compound, space group, system, functional, remark, result
rhombohedral SrLa2HfO6, No. 146, "V_Sr^× defect, supercell of 40 atoms", HSE06, -, calculated widest band gap in the vicinity of the Fermi level 4.745 eV; calculated gap between the highest occupied and lowest unoccupied levels 0.166 eV; total magnetic moment per cell 2 μ_B; largest single-site spin moment (m_max) 0.374 μ_B
trigonal TaSn3SSe7, No. 156, "Y_Ta defect, 1/4 substitution", r2SCAN+D3(BJ), -, substitutional energy -3.38 eV
cubic Sr2ZnSeO6, No. 225, -, PBEsol, -, formation energy from the elements -1.88 eV/atom
triclinic In6As5Sb, No. 2, "In_As^× defect (site 2 of 3), supercell of 24 atoms", r2SCAN, -, density of electronic states g(E) within roughly 0.4 eV on either side of the Fermi level 0.388 states/eV per atom
monoclinic CaNi3Sb2, No. 12, "(100) surface plane, 7.1 Å thick", PBEsol, -, density of electronic states g(E) within roughly 0.2 eV on either side of the Fermi level 0.824 states/eV per atom
tetragonal BaPt2Al2, No. 129, "(100) surface plane, 6.6 Å thick", HSE06, doubtful, density of electronic states g(E) within roughly 0.2 eV on either side of the Fermi level 0.296 states/eV per atom
stannite Ag2CdGeSe4, -, "(100) surface plane, 8.8 Å thick", r2SCAN, -, electron affinity (EA) 5.04 eV
Cd2SeS, P-4m2, -, PET-MAD-S 1.6+D3(BJ) (machine-learned potential), -, cell volume per atom 26.6 Å³/atom
orthorhombic Y2Mn3FeGe4, No. 21, -, SevenNet-0 (machine-learned potential), -, bulk modulus B 97 GPa
tetragonal Sc2NbZn, No. 123, "(110) surface plane, 8.7 Å thick", r2SCAN, -, density of electronic states g(E) within roughly 0.2 eV on either side of the Fermi level 1.024 states/eV per atom
BaMgCu2, P63/mmc, -, PBEsol, -, cell volume per atom 23.9 Å³/atom
tetragonal NiHfAs2, No. 129, -, PBEsol+DMFT, -, maximum long-time d-shell magnetic moment in the paramagnetic phase 0.054 μ_B; maximum equal-time d-shell moment 0.945 μ_B; m*/m_band 1.107